First-principles data

Crystal; System; Theory; Remark; Binding energy (positive if bound) relative to interstitial H 4.7 Å into the amorphous InGaZnO4, Fermi level at the VBM of amorphous InGaZnO4 [eV]; EB, positive when bound, relative to interstitial H 4.7 Å deep in amorphous InGaZnO4, EF at the centre of the amorphous InGaZnO4 gap [eV]
C_O with added H near the a-Al2O3/a-InGaZnO4 interface; z = 1.2 Å into amorphous InGaZnO4, with z = 0 at interface 1; HSE06; "one site in one model; includes a wider rearrangement of the stack; an unsure charge correction; its depth differs with its charge; the passivant doesn't stay bonded at the defect; not checked against measurements"; -0.79; -0.79